Calculated properties

Crystal, Symmetry, Theory, Calculated band-gap energy [eV]
AlBr3 (aluminum bromide), "R-3, no. 148", HSE06+D3, 5.07
NaBP2O7, Aem2, HSE06, 7.68
defect chalcopyrite HgAl2Se4, -, HSE06, 2.46
SrZnF4, "Cmc21, no. 36", HSE06, 6.88